Calculated properties

[r2SCAN meta-GGA] Mg2O3Zn (I4/mmm, tetragonal): formation energy per atom = -2.51 eV per atom
[r2SCANh] Ba2CaPoO6 (Fm-3m), no spin: formation energy per atom = -2.37 eV per atom
[r2SCAN meta-GGA] Co4KP3 (P4/mmm, tetragonal): formation energy per atom = -0.49 eV per atom
[r2SCAN meta-GGA] Cu3Mg2Rh (R-3m, rhombohedral): formation energy per atom = -0.22 eV per atom
[r2SCAN meta-GGA] AsCuGeTe (Pmn21, orthorhombic): formation energy per atom = -0.09 eV per atom
[HSEsol] delafossite AlCuO2 (R-3m, rhombohedral): formation energy per atom = -2.27 eV per atom
[r2SCAN meta-GGA] Hf3S (Cmcm, orthorhombic): formation energy per atom = -0.78 eV per atom
[r2SCAN+rVV10] ordered SiSe0.5S1.5 (P42/nmc, tetragonal): formation energy per atom = -0.66 eV per atom